Relaxed structures from a DFT study of N on O's site next to Y on Zr's site in HfZrO4 (Pc); polar orthorhombic phase, Hf and Zr in alternate (001) planes, on the O site with 1 Hf and 2 Zr at a mean 2.11 Å

They can include metastable forms, forms that only their symmetry keeps from distorting, and reference structures, such as a clean host or a free molecule. Many lattices were held, and may come from another functional. Learned potentials proposed many of the starting structures, and made any amorphous part.

A supercell with the defect (24 Hf, 1 N, 95 O, 1 Y and 23 Zr atoms, charge +3, net moment 1 μB), relaxed in HSE06:
144
Lattice="-5.2731 -10.1022 5.0861 -5.25 5.0511 -10.1482 5.2808 -5.0511 -10.1641" pbc="T T T"
Zr -0.129 -1.219 -17.712
O -1.403 -4.867 -16.488
O -1.395 0.157 -16.483
O -0.709 -2.212 -15.955
Hf -2.45 -6.241 -15.24
Hf 0.191 -3.9 -15.229
Hf -2.442 -1.204 -15.207
O -3.774 -5.203 -13.963
O -1.175 -4.907 -13.972
O -3.812 -0.188 -13.976
O -1.18 0.183 -13.965
O -2.027 -7.27 -13.469
O 0.734 -2.862 -13.458
O -4.557 -2.885 -13.42
O -1.897 -2.175 -13.44
Zr -0.139 -6.231 -12.698
Zr 2.47 -3.869 -12.727
Zr -2.75 -3.836 -12.672
Zr -0.154 -1.187 -12.7
Zr -2.768 1.185 -12.674
Zr -2.587 -8.981 -12.586
Y -5.294 -6.1 -12.463
O 3.918 -4.851 -11.457
O -3.992 -10.264 -11.4
O -1.36 -9.959 -11.371
O 1.257 -5.219 -11.424
O -1.356 -4.859 -11.418
O -4.037 -0.149 -11.419
O -1.394 0.191 -11.41
O -3.916 -5.067 -11.283
O -3.51 -7.753 -11.133
O -0.801 -7.305 -10.953
O -3.349 -2.755 -10.89
O 1.941 -2.806 -10.927
O -5.974 -2.156 -10.85
O -0.694 -2.188 -10.887
O -6.078 -7.308 -10.787
O -3.304 2.163 -10.825
Hf 0.216 -8.892 -10.17
Hf -2.444 -6.17 -10.164
Hf 2.838 -6.247 -10.164
Hf 0.211 -3.855 -10.159
Hf -2.446 -11.325 -10.105
Hf -5.084 -8.928 -10.126
Hf -5.056 -3.781 -10.073
Hf -2.436 -1.142 -10.136
Hf -5.065 1.188 -10.148
O -3.805 -10.267 -8.873
O -1.178 -9.893 -8.924
O 1.433 -5.267 -8.899
O -6.45 -4.852 -8.85
O -1.175 -4.869 -8.902
O 4.117 -4.925 -8.904
O -3.832 -0.165 -8.881
O -6.46 0.199 -8.879
O -1.198 0.198 -8.873
O -3.81 -5.215 -8.837
O -4.522 -7.895 -8.392
O 0.712 -7.93 -8.371
O -1.92 -7.242 -8.421
O 3.34 -7.233 -8.355
O 0.818 -2.844 -8.385
O -1.887 -2.188 -8.354
O -4.531 2.229 -8.362
O -1.883 -12.263 -8.277
O -7.197 -7.209 -8.292
O -4.536 -2.842 -8.309
O -7.195 -2.174 -8.345
Zr -0.083 -11.197 -7.741
Zr -2.777 -8.882 -7.619
Zr 2.489 -8.898 -7.598
Zr -0.185 -6.274 -7.622
Zr -5.399 -6.208 -7.611
Zr 2.404 -4.014 -7.559
Zr -8.01 -3.864 -7.607
Zr -2.768 -3.86 -7.574
Zr -5.431 -1.159 -7.596
Zr -0.16 -1.19 -7.592
Zr -2.778 1.179 -7.607
O -1.423 -10.039 -6.397
O -9.205 -5.41 -6.378
O 1.189 -10.322 -6.334
O -4.087 -10.232 -6.345
O 1.22 -5.266 -6.35
O -4.033 -5.243 -6.307
O -6.659 -4.851 -6.295
O -1.398 -4.899 -6.333
O -4.045 -0.181 -6.332
O -1.401 0.179 -6.34
O 1.882 -2.859 -5.862
O -3.349 -7.929 -5.793
O 1.899 -7.919 -5.799
O -0.753 -7.315 -5.843
O -5.971 -7.228 -5.782
O -3.361 -2.858 -5.779
O -6.027 -2.212 -5.802
O -0.734 -2.212 -5.801
O -3.353 2.186 -5.784
O -8.739 -2.9 -5.732
O -0.775 -12.332 -5.405
Hf 0.267 -14.31 -5.225
Hf -2.655 -11.118 -5.154
Hf -5.125 -8.897 -5.051
Hf -2.453 -6.241 -5.055
Hf -5.081 -3.877 -5.064
Hf 0.171 -3.889 -5.077
Hf -2.461 -1.171 -5.086
Hf 0.163 -8.951 -5.034
Hf -7.647 -6.268 -5.045
N -0.605 -12.564 -4.11
O -1.315 -9.904 -3.855
O -3.881 -10.289 -3.792
O -3.814 -5.236 -3.796
O -9.072 -5.043 -3.78
O -6.405 -4.908 -3.768
O -1.189 -4.876 -3.818
O -3.842 -0.191 -3.817
O -1.216 0.178 -3.832
O -1.782 -12.428 -3.473
O -4.552 -7.93 -3.268
O -4.592 -2.874 -3.258
O 0.719 -2.878 -3.311
O -1.935 -2.185 -3.287
O -7.185 -7.215 -3.228
O -1.927 -7.215 -3.248
Zr -0.177 -1.234 -2.616
Zr -2.774 -8.908 -2.51
Zr -5.365 -6.27 -2.494
Zr -0.141 -6.226 -2.528
Zr -2.785 -3.88 -2.545
O -1.407 -4.839 -1.264
O -4.039 -10.284 -1.25
O -1.42 -9.871 -1.186
O -4.029 -5.212 -1.244
O -3.375 -7.875 -0.711
O -5.984 -7.245 -0.657
O -3.368 -2.829 -0.73
O -0.709 -2.168 -0.734
Hf -2.474 -11.291 0.042
Hf -5.079 -8.932 0.022
Hf -2.437 -6.209 -0.009
O -3.846 -10.256 1.272
O -3.84 -5.229 1.263
O -4.585 -7.933 1.88
